We ran r2SCAN+rVV10 with HSE06 band edges on Cu2HgSiTe4(001) covered by Gd2BiO2(001) (remark: this method failed a lab check: a barrier's change between two metals on one substrate; 4f levels left out) and found that its electron barrier is 0.463 eV and its hole barrier is 0.231 eV.
We ran r2SCAN+rVV10 with HSE06 band edges on PdS(101) covered by HfSi(110) (remark: this method failed a lab check: a barrier's change between two metals on one substrate) and found that its electron barrier is -0.131 eV and its hole barrier is 1.01 eV.
When a TiAl(101)/MgF2(100) (rutile structure) stack is calculated with r2SCAN+rVV10 with HSE06 band edges, the electron barrier is 2.22 eV.
When the ML α-In2Se3 (octahedral In down)/Ir(111) interface is calculated with r2SCAN+rVV10 with HSE06 band edges (remark: the sheet didn't stay whole; this method failed a lab check: a barrier's change between two contacts, against spectra), the electron barrier is -0.279 eV and the hole barrier is 1.82 eV.
We ran r2SCAN+rVV10 with HSE06 band edges on Ag2ZnSiO4(010) covered by Au(100) (remark: this method failed a lab check: a barrier's change between two metals on one substrate) and found that its electron barrier is 0.603 eV and its hole barrier is 1.57 eV.
When Gd on GaP(001) is calculated with r2SCAN with HSE06 band edges (remark: this method failed a lab check: a barrier's change between two contacts on one III–V crystal; this method failed a lab check: a barrier's change between two nitrides or other such compounds on Si or Ge; 4f levels left out), the electron barrier is 0.858 eV and the hole barrier is 1.38 eV.
When the B0.3Al0.7N/GaN interface is calculated with r2SCAN with hybrid band edges (remark: a learned potential made the glass; this method failed a lab check: barrier for electrons), the electron barrier is 1.55 eV.
We ran r2SCAN+rVV10 with HSE06 band edges on Al(111) on MgAl2O4(001) (spinel structure) and found that its electron barrier is 2.50 eV.
We ran r2SCAN+rVV10 with HSE06 band edges on KLaO2(0001) covered by Au(111) (remark: this method failed a lab check: a barrier's change between two metals on one substrate) and found that its electron barrier is 4.43 eV and its hole barrier is 0.703 eV.
When NaHoS2(0001) covered by Ag(111), lattice match 2 is calculated with r2SCAN+rVV10 with HSE06 band edges (remark: this method failed a lab check: a barrier's change between two metals on one substrate; 4f levels left out), the electron barrier is 2.23 eV and the hole barrier is 0.877 eV.
When CuInO2(01-12) covered by Ni3Sn4(20-1) is calculated with r2SCAN+rVV10 with HSE06 band edges (remark: this method failed a lab check: a barrier's change between two metals on one substrate), the electron barrier is 0.295 eV and the hole barrier is 1.39 eV.
We ran r2SCAN+rVV10 with HSE06 band edges on the ML GaSe/NbC(100) interface (remark: this method failed a lab check: a barrier's change between two contacts, against spectra) and found that its electron barrier is 0.386 eV and its hole barrier is 2.60 eV.
When P63/mmc Mg(0001) on Pm-3m RbCaF3(100), fit 2 is calculated with r2SCAN+rVV10 with HSE06 band edges (remark: this method failed a lab check: a barrier's change between two metals on one substrate), the electron barrier is 2.25 eV and the hole barrier is 6.47 eV.
When P63/mmc C(0001) on I4/mcm AgAuF4(101) is calculated with r2SCAN+rVV10 with HSE06 band edges (remark: this method failed a lab check: a barrier's change between two metals on one substrate), the electron barrier is 0.443 eV and the hole barrier is 1.86 eV.
We ran r2SCAN+rVV10 with HSE06 band edges on AlGa3N4(010) [wurtzite (11-20)] covered by Nb4AlC3(0001) (remark: this method failed a lab check: a barrier's change between two metals on one substrate) and found that its electron barrier is 1.07 eV and its hole barrier is 2.66 eV.
When PdIn on CdZnTe2(001) is calculated with r2SCAN with HSE06 band edges (remark: this method failed a lab check: a barrier's change between two contacts on one III–V crystal; this method failed a lab check: a barrier's change between two nitrides or other such compounds on Si or Ge), the electron barrier is 0.680 eV and the hole barrier is 0.796 eV.
When Fm-3m Pb(100) on F-43m CuCl(110), fit 2 is calculated with r2SCAN+rVV10 with HSE06 band edges (remark: this method failed a lab check: a barrier's change between two metals on one substrate), the electron barrier is 1.34 eV and the hole barrier is 1.02 eV.
When AgAlSe2(103) covered by TiAlN2(001) [rock salt (100)] is calculated with r2SCAN+rVV10 with HSE06 band edges (remark: this method failed a lab check: a barrier's change between two metals on one substrate), the electron barrier is 0.817 eV and the hole barrier is 1.50 eV.
We ran r2SCAN+rVV10 with HSE06 band edges on t-ZrO2(001) covered by tetragonal YSi2(001) (remark: this method failed a lab check: a barrier's change between two metals on one substrate) and found that its electron barrier is 1.02 eV and its hole barrier is 4.67 eV.
When MgF2(110) covered by RhTe(10-11) is calculated with r2SCAN+rVV10 with HSE06 band edges (remark: this method failed a lab check: a barrier's change between two metals on one substrate), the electron barrier is 3.30 eV and the hole barrier is 6.33 eV.
We ran r2SCAN+rVV10 with HSE06 band edges on a Rh(111)/ZrO2(210) (polar orthorhombic hafnia structure) stack and found that its electron barrier is 2.53 eV.
When Na3As(0001) covered by YB2(10-11) is calculated with r2SCAN+rVV10 with HSE06 band edges (remark: this method failed a lab check: a barrier's change between two metals on one substrate), the electron barrier is -0.454 eV and the hole barrier is 1.17 eV.
When Zn on Ge(111) is calculated with r2SCAN with HSE06 band edges, the electron barrier is 0.683 eV and the hole barrier is -0.0307 eV.
When LaCuO2(01-12) covered by Cu(100), lattice match 2 is calculated with r2SCAN+rVV10 with HSE06 band edges (remark: this method failed a lab check: a barrier's change between two metals on one substrate), the electron barrier is 1.35 eV and the hole barrier is 2.47 eV.
We ran r2SCAN with HSE06 band edges on Ru2Si on CdS(0001) (remark: this method failed a lab check: a barrier's change between two contacts on one III–V crystal; this method failed a lab check: a barrier's change between two nitrides or other such compounds on Si or Ge) and found that its electron barrier is 0.812 eV and its hole barrier is 1.35 eV.
We ran r2SCAN+rVV10 with HSE06 band edges on Bi(0001) on CaWO4(112) (scheelite structure) and found that its electron barrier is 1.16 eV.
We ran r2SCAN+rVV10 with HSE06 band edges on monolayer PtS2 on As(0001) (remark: this method failed a lab check: a barrier's change between two contacts, against spectra) and found that its electron barrier is 0.432 eV and its hole barrier is 2.22 eV.
In experiments on Pt on ZnO, the Schottky barrier for electrons is 0.75 eV ((10-10) face, n-type). When a Pt(001)/ZnO(10−10) (wurtzite structure) stack is calculated with r2SCAN+rVV10 with HSE06 band edges, the electron barrier is 0.702 eV.
When ThSiO4(110) covered by YZn(110) is calculated with r2SCAN+rVV10 with HSE06 band edges (remark: this method failed a lab check: a barrier's change between two metals on one substrate), the electron barrier is 1.34 eV and the hole barrier is 5.46 eV.
We ran r2SCAN+rVV10 with HSE06 band edges on MoSe2(0001) covered by Cr(110) (remark: this method failed a lab check: a barrier's change between two metals on one substrate) and found that its electron barrier is 0.580 eV and its hole barrier is 0.822 eV.
We ran r2SCAN+rVV10 with HSE06 band edges on Pm-3m SrTl(100) on Pnma Ca2Ge(001) (remark: this method failed a lab check: a barrier's change between two metals on one substrate) and found that its electron barrier is 0.653 eV and its hole barrier is 0.0413 eV.
We ran r2SCAN+rVV10 with HSE06 band edges on rhombohedral Ga2O3(0001) covered by ScB2(10-11) (remark: this method failed a lab check: a barrier's change between two metals on one substrate) and found that its electron barrier is 0.397 eV and its hole barrier is 4.24 eV.